- F-covered Si0.5Ge0.5(100) surface (2×1, 1 F on each dimer atom), etch step (*Ge)2(*GeF)SiF + H(g) → (*Ge)(*GeF)SiHF + *Ge• (H• breaking the Si-Ge back bond, from the Si side), at a site with one Si that starts bonded to F at 1.59, Ge at 2.38, Ge at 2.38 and Ge at 2.46 Å, whose 2.38 Å bond breaks, 1.22 nm² cell: r²SCAN+rVV10 (remark: one random arrangement of the alloy) r(Si–H) (newly formed bond, product) 1.48 Å
- Si(111) with a full layer of H, one on each top Si atom, etch step (*Si)SiH(OH)2 + HF(g) + H2O(g) → *SiH + H2O(g) + SiHF(OH)2(g) (HF breaking the last Si-Si back bond, with H2O as the proton's relay), 1.15 nm² cell: r²SCAN+rVV10 length of the Si–H bond formed in the reaction, in the product geometry 1.50 Å